DFT results

| Crystal | Space group | experimental value | Method | Formation energy [eV/atom] |
|---|---|---|---|---|
| AlLa2Th | Cmcm, #63 | - | r2SCAN | -0.17 |
| LiNbWO6 | P-421m | - | r²SCAN+D4 | -2.62 |
| BaC2O6Zn | R-3c, #167 | - | r2SCAN | -1.99 |
| Bi2PoSe2 | R-3m | - | r²SCAN+D4 | -0.28 |
| CuNSeTh | P4/nmm, #129 | - | r2SCAN | -1.45 |
| FeGaSe4Tl2 | P-4m2, #115 | - | r²SCAN+rVV10 | -0.52 |
| BaPb2As2 | R-3m | - | rev-vdW-DF2 | -0.58 |
| AuSiY | P6_3mc, #186 | - | PBE | -0.85 |
| BeCa2Pt2 | Immm, #71 | - | r2SCAN | -0.89 |
| AgO | P6_222, #180 | Ag2O2 (P21/c): formation enthalpy = -24.3 kJ/mol (single crystal, 298 K) | r2SCAN | -0.13 |
| Pd3Si | R-3c, #167 | Pd3Si (Pnma): formation enthalpy = -253 kJ/mol (298 K) | r2SCAN | -0.51 |
| Hf4Nb3Pt | P4/mmm, #123 | - | r2SCAN | -0.21 |